DFT results

We ran DFT-r2SCAN on Fe5CoNi (R3m, No. 160) (remark: doubtful: it includes the strain energy of another functional's geometry) and found that its formation energy is 0.23 eV per atom.
We ran PET-OMat-S (machine-learned potential) on CaPdPb4 (Cmcm, No. 63) and found that its formation energy is -0.28 eV per atom.
We ran DFT-HSE06 on In2AlBP4 (Amm2, No. 38) (remark: doubtful: it includes the strain energy of another functional's geometry) and found that its formation energy is -0.20 eV per atom.
When Pb2SnS3 (Immm) (started as Immm) is calculated with RPA@r2SCAN (remark: doubtful: it includes the strain energy of another functional's geometry), the formation energy is -0.63 eV per atom.
When Sc2Al6AsP3 (Amm2, No. 38) is calculated with DFT-PBEsol (remark: doubtful: it relaxed to a cell whose proportions differ from the given one's by over 8%), the formation energy is -0.37 eV per atom.
When Ca4Cu4TeSSe4 (P-1, No. 2) is calculated with MACE-MPA-0 (machine-learned potential), the formation energy is -1.10 eV per atom.
When Sc2In2GaN5 (R-3m, No. 166) is calculated with DFT-HSE06, the formation energy is -0.70 eV per atom.
When KSnSb (P63mc) is calculated with DFT-PBEsol, the formation energy is -0.33 eV per atom.
When Ag3VSe4 (Imm2, No. 44) is calculated with DFT-r2SCAN (remark: doubtful: it includes the strain energy of another functional's geometry), the formation energy is -0.30 eV per atom.
When SrCoS2 (P4/nmm, No. 129) is calculated with DFT-r2SCAN (remark: doubtful: the cells may be in different spin or electronic states, so their differences needn't come from the stated change), the formation energy is -1.30 eV per atom.
When Sr2MgIn3 (Cm, No. 8) is calculated with MACE-MPA-0 (machine-learned potential), the formation energy is -0.41 eV per atom.
When PtPd3Ga4 (R3) is calculated with vdW-DF3-opt2, the formation energy is -0.63 eV per atom.
We ran DFT-PBEsol on fluorite-type tin dioxide and found that its formation energy is -1.54 eV per atom. In the lab, SnO2 (cassiterite, P42/mnm) shows a formation enthalpy of -580.8 kJ/mol (298 K).
We ran DFT-PBEsol on Be2Hg2ZnTe5 (I-4m2, No. 119) and found that its formation energy is -0.23 eV per atom.
We ran PET-OMat-S (machine-learned potential) on NiZn2In (P63/mmc, No. 194) and found that its formation energy is -0.09 eV per atom.
When Cu2TiCl6 (R3, No. 146) is calculated with rev-vdW-DF2, the formation energy is -1.20 eV per atom.